Simulation summary

DFT (r2SCAN) predicts that rhombohedral AlNi2Si3 (R3m, No. 160) has an electrical resistivity due to phonon scattering at room temperature in the direction of highest conductivity (r²SCAN plus any spin-orbit coupling correction) of 5.34 μΩ-cm.